When orthorhombic HfNbTi₂Si₄ (space group Pmmm) (at 4 GPa) is calculated with r2SCAN meta-GGA, the density of states within about 0.2 eV of the Fermi energy is 0.505 states/eV per atom.

We ran GGA-PBEsol on AgCuCl2 (space group R-3m) and found that its lowest optical-branch frequency at the BZ center (negative for an imaginary mode) is -42.34 1/cm.

We ran PET-OMAD-S+D3(BJ) (machine-learned potential) on In3GaSe4 (space group P3m1) (+2% biaxial strain in the (0001) plane) and found that its cell volume per atom is 27.0 Å³ per atom.

When trigonal Li₂PtC₂ (space group P3̄m1) (+1% uniaxial strain parallel to [112̄0]) is calculated with r2SCAN meta-GGA, the strain-induced change in total energy is 0.118 meV/atom and the σ (uniaxial, tension positive) is 0.191 GPa.

We ran RPBE on TaSiC2 (space group P3m1) (remark: doubtful: it includes the strain energy of another functional's geometry) and found that its ΔHf is 0.01 eV atom⁻¹.

We ran WC on trigonal BaCaRe₂H₁₈ (space group P3̄m1) (+3.6% uniaxial strain parallel to [0001]) and found that its theoretical minimum direct band gap is 3.466 eV.

When trigonal AuCu₂I₃ (space group P3m1) (+2.4% axial strain along [112̄0] at fixed cross-section) is calculated with PBE+D3(BJ) (remark: doubtful: the differences between the cells may be largely numerical noise or rounding), the me* is 0.11 m_e.

When rhombohedral Hf₂CN (space group R3̄m) is calculated with GGA-PBEsol, the cell volume per atom is 11.9 Å³ per atom.

When monoclinic Hf₃Nb₃CrN₇ (space group Cm) (+1.5% (010) biaxial strain) is calculated with DFT-LDA, the cell length a is 10.39 Å, the b is 3.083 Å, the c lattice constant is 9.395 Å, the density is 10.68 g/cc, the average nearest-neighbor distance is 2.121 Å and the minimum first-shell distance around Cr is 1.978 Å.

We ran PET-OMAD-S (machine-learned potential) on tetragonal hafnium(IV) oxide (space group P4₂/nmc) (-2% (001) biaxial strain) (remark: without LO-TO splitting) and found that its highest-frequency Γ mode without LO–TO splitting is 698 1/cm. Experimentally, unstrained HfO2 (monoclinic, P21/c) has a highest zone-centre phonon of 774 cm⁻¹ (highest Raman-active mode, Raman spectroscopy).

We ran GGA-PBEsol on monoclinic IrCo₂Pt (space group C2/m) (+2% (001) biaxial strain, out-of-plane dimension fixed) and found that its average nearest-neighbor distance is 2.594 Å, its minimum first-shell distance around Pt is 2.669 Å and its d_max from Pt to its first coordination shell is 2.699 Å.

When hexagonal Pt₆Ge₂Si (space group P6̄) (-0.8% (112̄0) biaxial strain) is calculated with MACE-MPA-0 (machine-learned potential), the cell volume per atom is 15.5 Å³ per atom.